First-principles data

diffusion of the interstitial B along the Σ5 (210)[001] symmetric tilt grain boundary in fluorite NiSi2 | PBEsol (remark: not checked against measurements; some host atoms leave their sites in the lowest form) | defect segregation energy with respect to bulk NiSi2 (negative = bound) -3.30 eV
NiCp2 adsorbed on bare Mo(110), associative (non-dissociative) adsorption at 0.89 nm⁻² | r2SCAN+rVV10 (remark: this method missed its lab check; partly dissociated, with a bond stretched by over 18%; at best metastable, as a reacted form is lower in r2SCAN+rVV10) | E_ad (negative values indicate attraction to the surface) -5.18 eV
α-cristobalite SiO2(101) at a hydroxyl coverage of 4.9 nm⁻² (one OH per silanol Si), reaction O-SiH2(NHtBu)* + N2O → O-SiH(NHtBu)(OH)* + N2 (oxidant's insertion; following O-H* + SiH2(NHtBu)2 → O-SiH2(NHtBu)* + tBuNH2; the grafted Si is bonded to one O of the surface), simulation cell of area 1.63 nm² | transition-state theory on HSE06-D3(BJ)//r2SCAN+rVV10 with a CCSD(T) cluster correction (remark: not checked against measurements; a lower path may exist) | common logarithm of the reaction rate in s⁻¹ per open site under 1 Torr of reactant gas at 100 °C -21.7 | common logarithm of the reaction rate in s⁻¹ per open site under 1 Torr of reactant gas at 200 °C -16.4 | common logarithm of the reaction rate in s⁻¹ per open site under 1 Torr of reactant gas at 300 °C -12.9 | common logarithm of the reaction rate in s⁻¹ per open site under 1 Torr of reactant gas at 400 °C -10.5 | lg(k/s⁻¹) for passage over the barrier from the adsorbed state at 100 °C -15.0 | lg(k/s⁻¹) for passage over the barrier from the adsorbed state at 200 °C -9.0
amorphous HfO2 with 6.7 F atoms/nm², surface O atom (bonded to 2 Hf, and to O of the adsorbate; 2.3 Å below the adsorbate-free surface's top heavy atom) beside adsorbed atomic O, areal coverage of 0.84 per square nanometer | r2SCAN ΔSCF on r2SCAN+rVV10 geometries (remark: its lab check passed, but had no case like this; one small patch, and a learned potential made the glass; the surface is metastable, as it has a lower form; a bond of the surface opens; less sure, as electrons probably drifted into a level that the hole pulls down) | O 1s binding energy (referenced to the vacuum level of the adsorbate-free surface, calibrated to one measured line) 538.06 eV | ΔBE(O 1s) vs. the substrate peak 2.43 eV | final-state contribution to the O 1s core-level shift relative to the substrate peak 0.35 eV
monoclinic ZrO2 in P21/c, Au on Zr's site, charge -2, spin 1/2, about C1 symmetry, nucleus: Zr with 7 O at 2.07 to 2.30 Å, 3.05 Å from the atom with the most spin | HSE06 (remark: not checked against measurements) | quadrupole interaction constant eQV_zz/h for zirconium-91 -20.7 MHz | EFG asymmetry parameter η 0.68
amorphous In-Ga oxide (In:Ga = 3:1), Ga atom (bonded to 6 O; to 5 O without the defect; 3.95 Å from the defect) at an O vacancy with one H 3.6 Å away (charge -1; as H on metal; the missing O was bonded to 3 In and 1 Ga; the metals nearest to the vacant site are Ga at 1.3 Å, In at 1.7 Å, In at 2.6 Å, In at 2.6 Å and In at 3.7 Å) | LAK on r2SCAN geometries (remark: such values missed their lab check; a learned potential made the glass; metals trap two of the electrons, and in HSE06 such forms are almost never as stable as charge +1) | quadrupole interaction constant C_Q of the ⁷¹Ga nucleus -4.6 MHz
4H-SiC in P63mc, C on Si's site next to a vacancy of Si, in its lowest form at each charge | HSE06 (remark: the spin is unsure; not checked against measurements) | Ω_rel for q = -1 with E_F at the valence-band maximum -7.0 Å^3 | V_rel (q = -1, E_F = CBM) -7.4 Å^3 | linear strain dependence of the formation energy under in-plane biaxial tension on (001), defect charge -1, Fermi level pinned at the valence band edge 224 meV/% | minimum ∂E_form/∂ε over orientations, uniaxial tension along [100] with lateral relaxation, charge state -1, Fermi level at E_v 85 meV/% | max ∂E_form/∂ε for [100] uniaxial stress, tension positive, maximum taken over orientations, charge state q = -1, ε_F = VBM 95 meV/%
bare β-Si3N4(0001), Pt atom (in C8H12Pt; bonded to 3 C, and to N of the surface) of reacted Pt(MeCp)Me3 (split into C9H15Pt (on N and Si) and H (on N)), coverage 0.67 per nm² | PBEsol ΔSCF on r2SCAN+rVV10 geometries (remark: not checked against measurements; the surface is metastable, as it has a lower form; other products may be lower; less sure for a transition metal in a compound) | core-level Pt 4f7/2 binding-energy shift (relative to Pt bonded to 8 C in gaseous Pt(MeCp)Me3) -0.09 eV
fluorinated monoclinic ZrO2(-111), with 18.0 F per nm², reaction Zr* + 4 F* + 4 Hhfac(g) → Zr vacancy + Zr(hfac)4(g) + 4 HF(g) at a top Zr atom (originally bonded to 6 F; already out on the surface, 6.4 Å from its lattice site), in a rebuilt form of the surface, 1.33 nm² cell | r2SCAN+rVV10 (remark: this method missed its lab check on which materials etch; the last uptake includes an O atom's return to its site; the surface has many rebuilt forms, and lower ones may exist; the surface is metastable, as it has a lower form) | overall reaction energy, normalised to the number of atoms removed 1.92 eV
gaseous TiCl4(py), name: tetrachloro(pyridine)titanium | binary-encounter-Bethe (BEB) theory on Hartree-Fock orbitals with an ωB97M-V threshold (remark: not checked against measurements) | maximum total electron-impact ionization cross section 26.1 Å² | peak position of the electron-impact ionization cross section 76 eV
Ga–O bond scission in GaCl2(H2O)-OGa(OH)2(H2O), a molecular model of Ga2O3, via acidic hydrolysis with H3O⁺ in water, 3 additional explicit water molecules, 1 M etchant, hydrolysis | LC-ωPBE-D3(BJ)/SMD//B3LYP-D4 (remark: this method missed its lab check; includes the metal's uptake of water; the metal may hold too few waters; forms with a further bridge, which can be much lower, were left out) | G_rel of the reactant complex (RC) at 25 °C, with the infinitely separated reactants set to zero -6.4 kJ mol⁻¹ | relative Gibbs free energy of the Ga–O cleavage TS at 25 °C (separated reactants = 0) 20.1 kJ mol⁻¹ | Gibbs energy ΔG of the post-reactive complex relative to the reactants at infinite separation (25 °C) 5.2 kJ mol⁻¹
O interstitial in 1:2:1 (In:Ga:Zn) amorphous In-Ga-Zn oxide, where the defect of charge 0 is a peroxide species, first O coordinated to Ga at 1.87 Å and Zn at 2.22 Å, second to Zn at 1.96 Å and In at 2.15 Å | r2SCAN (remark: a learned potential made the glass; not checked against measurements, and a related check on crystals missed; a single hole may be bound too weakly; one site in one model; includes a lasting rearrangement of the glass) | (0/−1) CTL below the CBM 0.76 eV | (0/−1) CTL above the VBM 0.92 eV